Calculated properties

Compound; Method; Remark; Result
the gas-phase reaction Ti(NMe2)2(OH)2 → Ti(NMe2)2(OH) + OH; PBE0-D3(BJ); not checked against measurements; "BDE at 298 K 453.5 kJ mol⁻¹; reaction entropy change at 298 K, 1 bar 160 J/(mol K)"
gas-phase reaction YCl3(PMe3) → YCl3 + PMe3; CCSD(T)//PBE0-D3(BJ); not checked against measurements; BDE at 298 K 140.2 kJ mol⁻¹